formula; system; functional; remark; log10 of the rate of crossing the barrier in s⁻¹ (from the gas at 1 Torr, per free site, 100 °C); log10 of the rate of crossing the barrier in s⁻¹ (from the gas at 1 Torr, per free site, 200 °C); log10 of the rate of crossing the barrier in s⁻¹ (from the gas at 1 Torr, per free site, 300 °C); log10 of the rate of crossing the barrier in s⁻¹ (from the gas at 1 Torr, per free site, 400 °C)
hydroxylated α-cristobalite SiO₂(101) with 4.9 single silanols per nm²; "reaction O-SiH2Me* + O3 → O-SiH2(OOOMe)* (oxidant's insertion; following O-H* + SiH3Me → O-SiH2Me* + H2; the grafted Si is bonded to one O of the surface), 1.63 nm² surface cell"; transition-state theory on RPBE//r2SCAN+rVV10; "not checked against measurements; a lower path may exist; one determinant describes ozone poorly"; -11.6; -8.9; -7.0; -5.7